formula	symmetry	method	result
BiIO6	R3	HSE	calculated E_g^dir 2.51 eV
CaIrP	Pnma	r²SCAN	cell volume per atom 17.1 Å3/atom